Crystal & Symmetry & Case & Theory & Result \\
\hline
tetragonal HfCuSiP & P4/nmm, #129 & wavelength: 633, thickness: 10 & r²SCAN & smallest eigenvalue of the plasma frequency tensor 2.13 eV; spectral reflectance at 633 nm 46 %; Q$_{LSP}$ (−ε′/ε″) at 633 nm 0.00; lightness in CIE L*a*b* colour space 74; color coordinate a* -3; CIELAB b* 2 \\
rhombohedral LiC$_{8}$ & R3m, #160 & - & r2SCAN+rVV10 & smallest eigenvalue of the plasma frequency tensor 1.08 eV; integrated solar absorptance A$_{sol}$ of an optically flat surface 44 %; Q$_{LSP}$ (−ε′/ε″) at 633 nm 6.88; spectral reflectance at 633 nm 64 % \\
tetragonal PdPtAl$_{4}$ & P4/mmm, #123 & - & r²SCAN & smallest eigenvalue of the plasma frequency tensor 7.90 eV; integrated solar absorptance A$_{sol}$ of an optically flat surface 17 %; Q$_{LSP}$ (−ε′/ε″) at 633 nm 4.15; spectral reflectance at 633 nm 90 %; visible light transmission (VLT) at 10 nm film thickness 57 % \\
rhombohedral Pd$_{2}$TeSe$_{6}$ & R$\bar{3}$, #148 & wavelength: 633, thickness: 10 & r²SCAN & smallest eigenvalue of the plasma frequency tensor 4.97 eV; ω$_{p}$,mid/ω$_{p}$,max (principal values) 1; spectral reflectance at 633 nm 77 %; Q$_{LSP}$ (−ε′/ε″) at 633 nm 0.94; lightness in CIE L*a*b* colour space 90; color coordinate a* -2 \\
trigonal Sc$_{2}$TiN$_{3}$ & P$\bar{3}$m1, #164 & - & r²SCAN & smallest eigenvalue of the plasma frequency tensor 2.97 eV; integrated solar absorptance A$_{sol}$ of an optically flat surface 56 %; visible light transmission (VLT) at 200 nm film thickness 1 %; ω$_{p}$,mid/ω$_{p}$,max (principal values) 1 \\
tetragonal Sr$_{6}$MgCd & P4/mmm, #123 & wavelength: 633, thickness: 10 & r²SCAN & smallest eigenvalue of the plasma frequency tensor 3.25 eV; spectral reflectance at 633 nm 70 %; Q$_{LSP}$ (−ε′/ε″) at 633 nm 1.45; lightness in CIE L*a*b* colour space 83; color coordinate a* 3; CIELAB b* 14 \\
hexagonal BaPtBi & P6$_{3}$/mmc, #194 & wavelength: 633, thickness: 10 & GGA-PBEsol & smallest eigenvalue of the plasma frequency tensor 1.52 eV; spectral width of the transparent region above the lowest plasmon frequency 0.00 eV; spectral reflectance at 633 nm 50 %; Q$_{LSP}$ (−ε′/ε″) at 633 nm 0.08; lightness in CIE L*a*b* colour space 73; color coordinate a* -2 \\
tetragonal YSeS & P4/nmm, #129 & wavelength: 633, thickness: 10 & GGA-PBEsol & smallest eigenvalue of the plasma frequency tensor 1.12 eV; spectral width of the transparent region above the lowest plasmon frequency 0.00 eV; spectral reflectance at 633 nm 62 %; Q$_{LSP}$ (−ε′/ε″) at 633 nm 0.00; lightness in CIE L*a*b* colour space 70; color coordinate a* 17 \\